## amorphous phase of GeO2, reaction Ge-O + HCl → Ge-Cl + H-O of one molecule with one Ge-O bond, before the molecule approaches to attack Ge with 4 O neighbours, at one 1.75 Å bond chosen for a low-lying transition state, the departing O joined to 2 Ge at 119° to the bond
r2SCAN+rVV10 results
remark: a learned potential made the glass
net atomic charge on the attacked Ge (Bader): 2.51 e
Bader effective charge of the departing O atom: -1.24 e

## amorphous phase of GeS2, reaction Ge-S + H2S → Ge-SH + H-S of one molecule with one Ge-S bond, molecular precursor state at one 100° Ge–S–Ge bridge selected for a low transition state, bond to be broken 2.14 Å, 3 S on the attacked Ge, 2 Ge on the leaving S
r2SCAN+rVV10 results
remark: a learned potential made the glass
net atomic charge on the attacked Ge (Bader): 1.38 e
Bader effective charge of the departing S atom: -0.72 e
Bader charge on the S atom of the molecule: 0.02 e
Bader effective charge of the H atom that undergoes transfer: 0.12 e

## amorphous phase of GeSe, reaction Ge-Se + NH3 → Ge-NH2 + H-Se of one molecule with one Ge-Se bond, at one 2.43 Å bond picked for a low transition state, with the attacked Ge bonded to 2 Se and 2 Ge, and the leaving Se to 2 Ge at an angle of 94° to the bond, at the transition state
r2SCAN+rVV10 results
remark: a learned potential made the glass; the highest of 2 saddles
net atomic charge on the attacked Ge (Bader): 0.78 e
Bader effective charge of the departing Se atom: -0.24 e
Bader charge on the N atom of the molecule: -1.34 e
Bader effective charge of the H atom that undergoes transfer: 0.07 e

## amorphous phase of GeSe2, reaction Ge-Se + HF → Ge-F + H-Se of one molecule with one Ge-Se bond, local environment of one typical 2.37 Å bond before the molecule approaches: 4 Se around the attacked Ge, 2 Ge around the departing Se, with a 98° bond angle at the latter
r2SCAN+rVV10 results
remark: a learned potential made the glass
net atomic charge on the attacked Ge (Bader): 0.99 e
Bader effective charge of the departing Se atom: -0.49 e